Simulation summary

PBE run on half-Heusler LiZnP finished: ΔHf = -0.6 eV/atom
PBEsol run on monoclinic ordered Sn0.25Ge0.75O2 (C2, monoclinic) finished: ΔHf = -1.6 eV/atom
PBE+D4 run on trigonal ordered In0.5Ga0.5N (P3m1, trigonal) (remark: doubtful: it includes the strain energy of another functional's geometry) finished: ΔHf = -0.2 eV/atom
SevenNet-l3i5 (machine-learned potential) run on orthorhombic MgZnCd2O4 (Amm2, orthorhombic) finished: ΔHf = -1.5 eV/atom
PBEsol run on rhombohedral WSiC2 (R3m, rhombohedral) finished: ΔHf = 0.3 eV/atom
r2SCAN+rVV10 run on monoclinic BiSbSeTe2 (C2/m, monoclinic) (remark: doubtful: it includes the strain energy of another functional's geometry) finished: ΔHf = -0.3 eV/atom
PBE run on PdAgCuIn (P3m1) finished: ΔHf = 0.0 eV/atom
PET-MAD-S 1.6 (machine-learned potential) run on monoclinic ordered GeS0.5Se0.5 (P21/m, monoclinic) (remark: doubtful: it includes the strain energy of another functional's geometry) finished: ΔHf = -0.2 eV/atom
LDA run on orthorhombic CoCuGeSi (Pmn21, orthorhombic) (remark: doubtful: it includes the strain energy of another functional's geometry) finished: ΔHf = -0.2 eV/atom
PBEsol run on monoclinic In4P2AsSb (Cm, monoclinic) (remark: doubtful: it includes the strain energy of another functional's geometry) finished: ΔHf = -0.1 eV/atom
PBEsol run on tetragonal PbZnPF (P4/nmm, tetragonal) finished: ΔHf = -0.9 eV/atom
WC run on K2Na2PCl (Pmn21) finished: ΔHf = -0.9 eV/atom
vdW-DF run on monoclinic MnZnCl4 (C2/m, monoclinic), sheet, 1 layer (remark: doubtful: it includes the strain energy of another functional's geometry) finished: ΔHf = -1.4 eV/atom
MACE-MPA-0 (machine-learned potential) run on tetragonal YInGa4Sc2N8 (I-4m2, tetragonal) finished: ΔHf = -0.7 eV/atom
PBEsol run on tetragonal HfZrSn2Si4O16 (P-4m2, tetragonal) (remark: doubtful: it includes the strain energy of another functional's geometry) finished: ΔHf = -2.7 eV/atom
PBE run on monoclinic FeNi2LiAl2 (Pm, monoclinic) finished: ΔHf = -0.3 eV/atom
r2SCAN run on In6WO12 (R-3) finished: ΔHf = -2.0 eV/atom
r2SCAN+rVV10 run on monoclinic ordered W0.75Mo0.25Te2 (Pm, monoclinic) (remark: doubtful: it includes the strain energy of another functional's geometry) finished: ΔHf = -0.1 eV/atom
PBEsol run on WC-type NbN (remark: doubtful: it includes the strain energy of another functional's geometry) finished: ΔHf = -1.4 eV/atom [measured: NbN (phase not stated): formation enthalpy = -56.2 kcal/mol (298 K)]
PBEsol run on B2 SmCd finished: ΔHf = -0.3 eV/atom
PET-OMAD-S (machine-learned potential) run on orthorhombic Al3InPAs3 (Pmm2, orthorhombic) finished: ΔHf = -0.4 eV/atom
PBE run on GaAl2 (C2/m) finished: ΔHf = 0.0 eV/atom
PBEsol run on TiPdSi2 (Pmc21) finished: ΔHf = -0.6 eV/atom
PBEsol run on orthorhombic AlNbO4 (Cmmm, orthorhombic) (remark: doubtful: it includes the strain energy of another functional's geometry) finished: ΔHf = -2.9 eV/atom
optB88-vdW run on HfZr2S3 (R32) (remark: doubtful: it includes the strain energy of another functional's geometry) finished: ΔHf = -1.9 eV/atom
PET-OMat-S+D3(BJ) (machine-learned potential) run on rhombohedral CdHgSTe (R3m, rhombohedral) finished: ΔHf = -0.3 eV/atom
PBEsol run on tetragonal Cd6SnSb (P4/mmm, tetragonal) finished: ΔHf = 0.1 eV/atom
PBEsol run on monoclinic GaAl3PAs3 (Pm, monoclinic) finished: ΔHf = -0.4 eV/atom
PET-OMat-S+D3(BJ) (machine-learned potential) run on Bi2InSbTe6 (Cm) finished: ΔHf = -0.2 eV/atom
PBEsol run on trigonal Ga4Al4P7As (P3m1, trigonal) finished: ΔHf = -0.5 eV/atom
PBE+D3(BJ) run on rhombohedral ordered GaSe0.5S0.5 (R3m, rhombohedral) finished: ΔHf = -0.6 eV/atom
PBE run on cubic ordered Al0.25Ga0.75Sb (P-43m, cubic) finished: ΔHf = -0.2 eV/atom